Calculations on the gas-phase ligand exchange MoO(CH3)3Cl + Al(CH3)3 → MoO(CH3)4 + Al(CH3)2Cl with ωB97M-V//ωB97X-D3(BJ) yield a Eckart tunneling factor at the highest transition state (100 °C) of 1, a Eckart tunneling factor at the highest transition state (200 °C) of 1, a Eckart tunneling factor at the highest transition state (300 °C) of 1 and a Eckart tunneling factor at the highest transition state (400 °C) of 1.